{"formula": "α-cristobalite SiO2(101) with 4.9 single silanols per nm², after adding 2.5 HCl per nm²", "case": "one impact of a neutral 25 eV Ar atom, incident along the normal, aimed at a point 0.1 Å from the highest Si atom, on a line that passes 1.16 Å from H 0.5 Å above the top and 0.81 Å from O 0.1 Å below the top, slab at 0 K", "xc": "r²SCAN molecular dynamics", "remark": "the total energy wasn't well conserved; one trajectory, not a mean", "final kinetic energy of the remaining atoms after 536 fs [eV]": 2.54, "ΔPE at the last time step (536 fs) [eV]": 3.28, "energy dissipated by the damping representing the surrounding solid by the end of the 536 fs run [eV]": 18.30}
{"formula": "4H-SiC", "case": "Mg on the Si site adjacent to Sc on the Si site (Mg_Si–Sc_Si), most favourable atomic arrangement for each defect charge", "xc": "r2SCAN meta-GGA", "remark": "the spin is unsure; not checked against measurements", "P_min (q = -1, EF at VBM), lowest principal value of the elastic dipole tensor Pij (P > 0 for expansion) [eV]": 19.5, "intermediate principal value of the elastic dipole tensor (positive = expansive) for charge state -1, Fermi level at the VBM [eV]": 22.3, "largest principal value of the elastic dipole tensor in charge state -1 with the Fermi level at the VBM (positive for lattice expansion) [eV]": 28.5}
{"formula": "CH₃CH₂OH* dissociation to CH₃CH₂O* + H* on CO/Mo(110) with 10.7 CO species/nm²", "case": "in-plane cell area 1.12 nm²", "xc": "harmonic transition-state theory on rev-vdW-DF2", "remark": "this method missed its lab check on clean surfaces' barriers; any barrier to entering the layer is left out", "log10(reaction probability per collision from the gas) at 300 °C, site blocking by the layer ignored": -3.9}
{"formula": "one Se atom on free-standing monolayer h-BN with a six-atom pore (one ring) whose 6 edge atoms are each terminated by one H", "case": "at a site where it displaces an atom of the sheet", "xc": "r²SCAN+rVV10", "remark": "bonds of the sheet break open", "perpendicular distance to the sheet mid-plane [angstrom]": 1.74, "in-plane radial distance r from the defect center [angstrom]": 1.49, "shortest guest–sheet Se–H distance [angstrom]": 1.47, "shortest guest–sheet Se–B distance [angstrom]": 2.00}
{"formula": "the fcc Ir(111) / 3.5 H atoms per nm² / fcc Ir(111) junction", "case": "listed from the bottom up, close-packed rows parallel, the two leads aligned", "xc": "r2SCAN meta-GGA", "remark": "this method missed its lab check; an idealized interface", "interface-stack work of separation, weakest plane [J/m²]": 4.54}
{"formula": "the reaction cyclo[CH2CH2CH2CH2CH2CH2CH2CH2]* → cyclo[CH2CH2CH2CH2CH2CH2CH2CH]* + H* on Rh(100)", "xc": "RPBE//rev-vdW-DF2", "transition-state energy referenced to the vapor-phase reactant [eV]": 1.21}
{"formula": "amorphous ternary oxide containing gallium and zinc in a mole ratio of 2 to 1", "case": "Ga atom (with a share of the trapped electrons; neighbours O at 1.84, 1.91 and 2.28 Å; nearest metal Zn at 2.36 Å; 3.2 Å from the defect) at interstitial H (charge -1; as a hydroxyl; nearest metals Ga at 2.4 Å, Zn at 2.5 Å, Zn at 2.6 Å, Zn at 2.6 Å and Ga at 2.7 Å)", "xc": "r2SCAN meta-GGA", "remark": "a learned potential made the glass; metals trap two of the electrons; includes a lasting rearrangement of the glass", "increase in s-electron count within the atomic sphere relative to the same atom without the defect": 0.19}
{"formula": "cubic La2O3", "sg": "Ia-3", "case": "Pt on La's site, on the 24d site with 6 O neighbours at a mean 2.45 Å", "xc": "r²SCAN with HSE06 band edges", "remark": "spin-orbit coupling matters here, and is left out; less sure for a partly filled d or f shell; r2SCAN misplaces the host's 4f levels; a charge may not be stable; the host's gap may be too narrow", "ε(+1/0) − Ev [eV]": 1.85, "Ec − ε(+1/0) [eV]": 3.08, "ε(0/-1) − Ev [eV]": 2.08, "Ec − ε(0/-1) [eV]": 2.84}
{"formula": "monoclinic HfO₂", "case": "Sc on the Hf site adjacent to W on the Hf site (Sc_Hf–W_Hf), charge +2, spin 1/2, about C1 symmetry, nucleus: O with 2 Hf at 2.14 to 2.25 Å and 1 Sc at 2.18 Å, with the most spin", "xc": "PBEsol on HSE06 geometries", "¹⁷O isotropic hyperfine coupling constant [MHz]": -17.9, "electron–nuclear dipolar coupling constant T for ¹⁷O (A∥ = A_iso + 2T) [MHz]": -72.0, "CQ(¹⁷O) [MHz]": -7.71, "site spin magnetisation (Voronoi-cell integration) [electrons]": 0.499}
{"formula": "diamond cubic Si", "sg": "Fd-3m", "case": "N on Si's site next to Se on Si's site, charge 0, spin 1/2, about C3v symmetry, nucleus: Si with 4 Si at 2.36 Å, 4.45 Å from the atom with the most spin, mean of 3 alike", "xc": "PBEsol on HSE06 geometries", "remark": "the cell is far too small for this state; sensitive to the k-mesh; the isotropic part lacks core polarization", "²⁹Si isotropic hf coupling (Axx + Ayy + Azz)/3 [MHz]": -15.4, "²⁹Si anisotropic HFCC A_aniso (A∥ = A_iso + 2A_aniso) [MHz]": 0.03}
{"formula": "amorphous ternary oxide containing indium and gallium in a mole ratio of 1 to 2", "case": "O atom (bonded to 3 Ga; 3.50 Å from the defect) at interstitial H (charge -1; as a hydroxyl; nearest metals Ga at 2.5 Å, Ga at 2.6 Å, In at 2.8 Å, In at 3.0 Å and In at 3.1 Å)", "xc": "r2SCAN meta-GGA", "remark": "such values missed their lab check; a learned potential made the glass; metals trap two of the electrons, and in HSE06 such forms are almost never as stable as charge +1; includes a lasting rearrangement of the glass", "nuclear quadrupole coupling constant C_Q of ¹⁷O [MHz]": 5.77, "electric-field-gradient (EFG) asymmetry η": 0.65}
{"formula": "MFM capacitor at 0 V (ferroelectric: Pca21 HfO₂ (001), both electrodes: Si-terminated MoSi₂ (001))", "case": "8 cation planes thick, tetragonal MoSi2 strained to fit the film, abrupt single-domain model, polarization counted from cubic fluorite, polarized from bottom to top, with one O moved from the film's outermost layer into the electrode at the bottom interface, one per 52 Å², neutral cell, planes counted from the interface that the polarization points away from", "xc": "r²SCAN+rVV10", "remark": "not checked against measurements", "N(EF) in cation plane 1 [per eV per cation]": 0.036, "N(EF) in cation plane 2 [per eV per cation]": 0.0011, "N(EF) in cation plane 3 [per eV per cation]": 7.5e-05, "N(EF) in cation plane 4 [per eV per cation]": 8e-06, "N(EF) in cation plane 5 [per eV per cation]": 3.6e-05, "N(EF) in cation plane 6 [per eV per cation]": 0.00039}
{"formula": "Pt(111) (clean surface)", "case": "C atom (bonded to H and 2 O) of intact adsorbed HCOOH, coverage 0.94 × 10¹⁴ cm⁻²", "xc": "r²SCAN on r²SCAN+rVV10 geometries", "ground-state partial charge on C from Bader analysis [e]": 1.63, "q_Bader(C) with the core hole (hole charge included) [e]": 0.40, "ΔN_Bader of the adsorbate (core-hole state minus ground state, overestimates charge transfer)": 0.83}
{"formula": "aqueous etching reaction in which HF acts with H₃PO₄ to split the Si–N bond of Si(NH₂)₃-N(SiH₃)₂ (a model cluster for Si3N4)", "case": "explicit solvation by 3 extra waters, 1 molar etchant in preassociated form, associative channel", "xc": "ωB97M-V/SMD//B3LYP-D4", "remark": "this method missed its lab check", "electronic energy of the tenth transition state relative to the separated reactants (Si-N breaks) [kJ/mol]": -156.5}
{"formula": "Ta(NtBu)(NEt2)3 adsorbed on bare β-Ga2O3(010)", "case": "adsorbed without dissociation, 0.49/nm²", "xc": "r²SCAN+rVV10", "remark": "the surface is metastable, as it has a lower form", "closest bonding distance of adsorbate Ta to surface O [angstrom]": 2.27, "closest bonding distance of adsorbate N to surface Ga [angstrom]": 2.02, "maximum change in Ta–N bond length upon adsorption [angstrom]": 0.202, "maximum change in C–N bond length upon adsorption [angstrom]": 0.057, "maximum change in C–H bond length upon adsorption [angstrom]": 0.013}
{"formula": "RuO₄ adsorbed on the bare (111) facet of Ni", "case": "adsorbed without dissociation, 1.20/nm²", "xc": "r²SCAN+rVV10", "Bader charge on the adsorbate (net, positive for electron loss) [e]": -2.04, "adsorbate-induced work function change [eV]": 0.49, "absolute net spin population of the adsorbate from Hirshfeld analysis [μ_B]": 0.46}
{"formula": "indium gallium zinc oxide (InGaZnO₄)", "sg": "P2/m", "case": "Hf on the In site adjacent to Li on the Zn site (Hf_In–Li_Zn), Ga and Zn ordered in rows, charge +1, spin 1/2, on the In site with 6 O at a mean 2.19 Å, about C1 symmetry, nucleus: In with 6 O at 2.16 to 2.23 Å, 4.63 Å from the atom with the most spin", "xc": "r²SCAN on HSE06 geometries", "indium-115 quadrupole coupling constant eQV_zz/h [MHz]": 188, "site spin magnetisation (Voronoi-cell integration) [electrons]": 0.000}
{"formula": "Si₂N₂O", "sg": "Cmc2₁", "case": "Mn on the Si site (Mn_Si), charge 0, spin 3/2, about C1 symmetry, nucleus: Mn with 1 O at 1.77 Å and 3 N at 1.81 to 1.84 Å, part of the defect and with the most spin", "xc": "HSE06 hybrid DFT", "remark": "transition-metal guests' couplings missed their lab check; the orbital term is left out, and may be large", "isotropic hyperfine constant a of ⁵⁵Mn [MHz]": -99.7, "⁵⁵Mn anisotropic hyperfine coupling b (A∥ = a + 2b) [MHz]": -20.4}
{"formula": "the gas-phase oxidative addition PtCl2(CO) + PH3 → PtH(PH2)Cl2(CO)", "xc": "ωB97M-V//ωB97X-D3(BJ)", "Eckart transmission coefficient for the highest-energy transition state at 100 °C": 1, "Eckart transmission coefficient for the highest-energy transition state at 200 °C": 1, "Eckart transmission coefficient for the highest-energy transition state at 300 °C": 1, "Eckart transmission coefficient for the highest-energy transition state at 400 °C": 1}
{"formula": "AlN(0001), with three F for every four top Al atoms", "case": "surface Al atom (bonded to 3 N, and to C of the adsorbate; 1.9 Å below the adsorbate-free surface's top heavy atom) beside intact adsorbed SiMe3(NMe2), coverage 1.00 per nm²", "xc": "HSE06 ΔSCF on r²SCAN+rVV10 geometries", "remark": "its lab check passed, but had no case like this; the slab has an unscreened polarization field; the slab's own field lowers the top's lines by roughly 0.55 eV against the substrate's; a bond of the surface opens", "EB(Al 2p3/2) − EB(substrate Al 2p3/2) [eV]": 0.33}
{"formula": "amorphous ternary oxide containing gallium and zinc in a mole ratio of 5 to 1", "case": "mean spectrum of 8 random O atoms, quenched structure 2, no defects, broadening of 1 eV, energy axis shifted so the ZnO peak matches experiment", "xc": "LAK with a full core hole on r²SCAN geometries", "remark": "such values missed their lab check; a learned potential made the glass", "O K-edge absorption onset at a cross section of 0.25 Mb [eV]": 532.62, "O K-edge XAS centroid (528–548 eV) [eV]": 538.81, "energy of the absorption maximum in the single-peaked O K-edge spectrum [eV]": 534.6}
{"formula": "zinc-blende SiGe", "sg": "F-43m", "case": "Ga on Si's site next to interstitial H, an ordered alloy, charge -1, spin 1/2, about Cs symmetry, nucleus: Ge with 4 Si at 2.39 to 2.40 Å, 5.8 Å from the atom with the most spin, mean of 2 alike", "xc": "r²SCAN on HSE06 geometries", "remark": "this charge is never the stable one; probably depends on the cell's size; the isotropic part lacks core polarization", "⁷³Ge Fermi contact hyperfine interaction [MHz]": -16.8, "anisotropic ⁷³Ge hyperfine coupling constant b (A∥ = a + 2b) [MHz]": -0.26}
{"formula": "rutile GeO₂", "sg": "P4₂/mnm", "case": "missing Ge atom (v_Ge), net spin moment: 2 μB for charge 0, 1 μB for charge -1", "xc": "HSE06 + one-dimensional multiphonon theory", "remark": "the same atoms are lower as another defect; such values missed their lab check badly, and real capture can be far faster", "direct NMP electron capture cross section, 300 K, charge state 0 [cm²]": 2.3e-19, "direct NMP electron capture cross section, 150 K, charge state 0 [cm²]": 2e-19, "direct NMP electron capture cross section, 450 K, charge state 0 [cm²]": 2.9e-19, "electron capture coefficient Cn at room temperature by direct multiphonon capture, initial charge state 0 [cm³/s]": 5.2e-12, "thermal activation energy of σn near 300 K, electron capture at q = 0 [eV]": 0.01}
{"formula": "Si vacancy with added H near the interface of SiO₂ on the polar faces of 4H-SiC", "case": "in the 4H-SiC, 0.7 Å away from interface 1 with SiO₂, Si face (0001)", "xc": "HSE06 hybrid DFT", "remark": "one site in one model; the passivant doesn't stay bonded at the defect; the defect moves or rebonds away from this site; its depth differs with its charge", "total spin magnetization in charge state +2 [μ_B]": 1, "d(H–O), shortest bond of the H atom, q = +2 [angstrom]": 0.971, "net atomic charge on the H atom from IAO population analysis, charge state +2 [e]": 0.41, "Hirshfeld spin moment of the C atom carrying the most spin, charge state +2 [μ_B]": 0.47}
{"formula": "hexagonal GaN", "case": "As on the N site adjacent to F on the N site (As_N–F_N), charge +1, spin 1/2, about C1 symmetry, nucleus: Ga with 4 N at 1.93 to 1.95 Å, 5.1 Å from the atom with the most spin", "xc": "HSE06 hybrid DFT", "remark": "this charge is never the stable one; the isotropic part lacks core polarization", "gallium-69 hyperfine parameter along the principal axis of weakest coupling [MHz]": 42.0, "⁶⁹Ga A-tensor eigenvalue of intermediate magnitude [MHz]": 42.5, "⁶⁹Ga principal hyperfine coupling constant (largest in magnitude) [MHz]": 51.6}
{"formula": "hydroxylated (0001) surface of α-Al₂O₃ with a bridging OH density of 15.3 nm⁻²", "case": "C atom (in a molecule with no bond to the surface; bonded to 3 H and C; one of 6 alike) of intact adsorbed SiH2(NHtBu)2, coverage 0.73 × 10¹⁴ cm⁻²", "xc": "r²SCAN+rVV10", "interatomic distance between bonded C and H atoms [angstrom]": 1.09, "carbon–carbon bond length [angstrom]": 1.53, "vertical distance above the highest heavy atom of the adsorbate-free surface [angstrom]": 5.2}
{"formula": "NiCl₂(ads) → NiCl(ads) + Cl(ads) on NiSi₂(111) (Si termination, H precoverage 7.8 nm⁻²)", "case": "in-plane cell area 1.15 nm²", "xc": "rev-vdW-DF2", "remark": "the layer rearranges into a higher form than its reference, and a lower one may exist", "r(Ni···Cl) of the scissile bond in the transition structure [angstrom]": 3.65, "modulus of the imaginary harmonic frequency of the transition structure on a rigid slab [cm-1]": 34, "net QTAIM charge on the adsorbate in the transition state [e]": -1.30, "ZPE correction to Ea,fwd [eV]": 0.00}
{"formula": "antiferrodistortive SrTiO₃", "case": "Hg on the Ti site (Hg_Ti), net spin moment: 0 μB for charge +2, 1 μB for charge +1", "xc": "DD-r²SCAN", "remark": "one charge is never the lowest (negative U); depends on the cell's size; may include a distortion of the host itself", "ε(+2/+1) − Ev [eV]": 1.28, "Ec − ε(+2/+1) [eV]": 2.47}
{"formula": "amorphous ternary oxide containing indium and zinc in a mole ratio of 1 to 5", "case": "O atom (bonded to 1 In and 3 Zn; 3.15 Å from the defect) at an O vacancy with one H 2.6 Å away (charge +1; as H on metal; the missing O was bonded to 1 In and 3 Zn; the metals nearest to the vacant site are Zn at 2.4 Å, Zn at 2.6 Å, Zn at 2.7 Å, In at 2.9 Å and Zn at 3.1 Å)", "xc": "r2SCAN meta-GGA", "remark": "not checked against measurements; a learned potential made the glass; includes a lasting rearrangement of the glass; without the cell's charged background, about 0.2 eV higher per unit of positive charge; with the core hole its sign may differ", "initial-state O 1s core-level binding energy shift relative to the O average in the defect-free film [eV]": 0.11, "initial-state ΔBE(O 1s) vs. the same atom without the defect [eV]": 0.50}
{"formula": "IrSi", "sg": "Pnma", "case": "cleavage on the (101) plane, MnP-type structure, axes b < a < c, cut between atomic planes 0.98 Å apart, with Si outermost on both sides", "xc": "r2SCAN meta-GGA", "tensile stress across the cleavage plane when rigidly opened by 1.05 Å [GPa]": 25.5, "tensile stress across the cleavage plane when rigidly opened by 1.4 Å [GPa]": 14.8, "tensile stress across the cleavage plane when rigidly opened by 1.9 Å [GPa]": 6.62, "tensile stress across the cleavage plane when rigidly opened by 2.6 Å [GPa]": 2.29, "tensile stress across the cleavage plane when rigidly opened by 3.6 Å [GPa]": 0.55}
{"formula": "zinc-blende CdTe", "sg": "F4̄3m", "case": "F on the Te site (F_Te), defect charge -1, point group C2v", "xc": "PBEsol at r²SCAN's lattice", "⟨d(F–Cd)⟩ (defect F, 2 neighbors, 64-site cell, 1 k-point) [angstrom]": 2.226}